{"formula": "amorphous InGaZnO₄", "case": "Ga atom (bonded to 4 O; 2.96 Å from the defect) at an O vacancy holding one H (charge -1; as H on metal; the missing O was bonded to 3 In and 1 Ga; nearest metals In at 1.6 Å, In at 1.8 Å, In at 2.2 Å, Zn at 3.5 Å and Ga at 3.6 Å)", "xc": "HSE06 on r²SCAN geometries", "remark": "such values missed their lab check; a learned potential made the glass; metals trap two of the electrons, and in HSE06 such forms are almost never as stable as charge +1", "⁷¹Ga C_Q [MHz]": 22.0}